We ran r²SCAN on HSE06 geometries on a Co-on-Ti substitution (Co_Ti) in antiferrodistortive SrTiO₃ (charge +1, spin 1, about C1 symmetry, nucleus: O with 1 Co at 1.86 Å, 1 Ti at 2.11 Å and 3 Sr at 2.65 to 2.75 Å, 1.86 Å from the atom with the most spin) (remark: a lower, rearranged state exists; some of the distortion may be the host's own; in a test radical the isotropic part was over 25% off the all-electron value) and found that its isotropic ¹⁷O HFCC is -0.31 MHz and its uniaxial hyperfine constant b of the oxygen-17 nucleus (A∥ = a + 2b) is 5.55 MHz. We ran DD-PBE0 on HSE06 geometries on a complex of an Al-on-Mg substitution and a Ti-on-Mg substitution (Al_Mg–Ti_Mg) in periclase (MgO) (charge 0, spin 3/2, about C2v symmetry, nucleus: O with 1 Al at 1.99 Å and 5 Mg at 2.09 to 2.22 Å, 4.63 Å from the atom with the most spin, mean of 2 alike) and found that its isotropic ¹⁷O HFCC is -1.54 MHz, its uniaxial hyperfine constant b of the oxygen-17 nucleus (A∥ = a + 2b) is -0.13 MHz, its quadrupolar coupling constant χ of oxygen-17 is -1.65 MHz and its spin-up minus spin-down electron count in the atom's Voronoi cell is 0.002 electrons. When the band of the rock of CH3 bonded to C (the 3rd highest in wavenumber of 4 such; 2 modes per cell) at the reacting site after the step ZnEt2 → ZnEt* + Et* on clean Ru(0001) surface (lateral cell size 1.0 nm²) is calculated with DFT-PBEsol (remark: not checked against measurements; the product may have lower forms), the absolute IR intensity A per cell (E-field perpendicular to the surface) is 0.0 km/mol. We ran r²SCAN+rVV10 on an O atom (in C2H2F3O2; bonded to H and C) of reacted CF3COOH (turned into C2H2F3O2 (with H from the slab, on Si)) on H/Si(111) (1 ML, one H on each top Si) (adsorption density 0.87 nm⁻²) (remark: other products may be lower) and found that its r(O-H) is 0.97 Å, its r(O-C) is 1.39 Å and its z − z(top heavy atom of the adsorbate-free surface) is 2.9 Å. When an Al-on-Hf substitution (Al_Hf) in o-HfO₂ in Pca2₁ (total magnetic moment 2 μB for q = +1 and 1 μB for q = 0) is calculated with DD-r²SCAN (remark: the same atoms are lower as another defect; from an extrapolated curve; such barriers missed their lab check, and real ones can be far lower), the ΔE_b for hole capture, q = 0 (classical, from potential energy curves along the configuration coordinate) is 0.02 eV and the Marcus barrier for valence-band hole capture by the 0 charge state is 0.03 eV. When a Ga atom (bonded to 4 O at 1.79 to 1.91 Å) in a-GaZnO (Ga:Zn = 5:1) (quenched sample no. 6, free of defects) is calculated with DFT-r2SCAN (remark: such values missed their lab check; a learned potential made the glass), the ⁷¹Ga quadrupolar coupling constant C_Q is 14.5 MHz and the η_Q is 0.53. We ran HSE06 on r²SCAN+rVV10 geometries on a bilayer of GaSe-type GaInSe2 (Se-Ga-In-Se from the bottom) on GaSe-type GaInSe2 (Se-In-Ga-Se from the bottom) in AbbA BccB stacking (stacking listed bottom to top, anions in uppercase) (remark: not checked against measurements) and found that its calculated band gap is 1.90 eV. We ran r²SCAN ΔSCF on r²SCAN+rVV10 geometries on a surface In atom (bonded to 5 O, and to N of the adsorbate; 1.0 Å below the adsorbate-free surface's top heavy atom; one of 2 alike) beside intact adsorbed Hf(NMe2)4 on C-type (bixbyite) In₂O₃(111) without adsorbates (adsorption density 0.56 nm⁻²) (remark: its lab check passed, but had no case like this; its calibration, in a metal, may not carry over) and found that its BE(In 3d5/2) relative to E_vac of the surface prior to adsorption (single-line experimental calibration) is 449.43 eV.